DFT results

NaCl-type BaO, +1% biaxial strain in the (001) plane | DD-r2SCANH | calculated minimum direct band gap: 4.107 eV [lab value: unstrained BaO (NaCl type, Fm-3m): smallest direct gap 3.98 eV (single crystal, 2 K, direct gap at X point)]
HfTeSe (C2/m) | r²SCAN (remark: doubtful: the gap is so narrow that the bands may be crossed or inverted) | calculated minimum direct band gap: 0.336 eV
LiZrIrSn (F-43m) | HSE06 | calculated minimum direct band gap: 2.671 eV | harmonic mean of the directional hole effective masses: 0.594 mₑ | Hill shear modulus: 85.76 GPa | modulus of elasticity (Hill average): 217.4 GPa | c11: 233.7 GPa | c12: 116.8 GPa
Ga7AlN8 (P3m1) | HSE06 | calculated minimum direct band gap: 3.403 eV